Ca6MgTl [R-3m], +3% biaxial strain in the (0001) plane
functional: r2SCAN meta-GGA
a-axis lattice constant: 5.976 angstrom
unit-cell parameter c: 28.25 angstrom
density: 2.675 g/cc
⟨d_NN⟩: 3.490 angstrom
minimum first-shell distance around Tl: 3.368 angstrom
distance from thallium to the furthest atom in its first coordination sphere: 3.625 angstrom